ZB gallium(III) arsenide, Al-for-Ga substitution (AlGa), 1 in 16 by PET-OMat-S (machine-learned potential) => substitution energy -0.29 eV
tetragonal Nb2Ti2CN3 (I4/mmm), Pb-for-Nb substitution (PbNb), 1 in 8 by PET-MAD-S 1.6 (machine-learned potential) => substitution energy 7.07 eV
Cs2ZrI6 (Fm-3m), Ta substituting for Zr, 1 in 4 by DFT (PBEsol) => substitution energy 2.90 eV
rhombohedral ordered GaP0.75As0.25 (R-3m), Si-for-As substitution (SiAs), 1 in 4 by PBE+D3 => substitution energy 0.99 eV
NiSi (Pmmn), Zn substituting for Ni, 1 in 16 by DFT (r2SCAN) => substitution energy 2.41 eV
hexagonal MoTaS2Se2 (P-6m2), Bi-for-Ta substitution (BiTa), 1 in 4 by DFT (LDA) (remark: doubtful: it includes the strain energy of another functional's geometry) => substitution energy 4.94 eV
potassium magnesium trifluoride fluoroperovskite, Al-for-Mg substitution (AlMg), 1 in 7 by PET-OMat-S (machine-learned potential) => substitution energy 2.38 eV
tetragonal ScSi2NbO8 (I-4m2), Hf-for-Nb substitution (HfNb), 1 in 4 by PET-OMat-S (machine-learned potential) => substitution energy -1.97 eV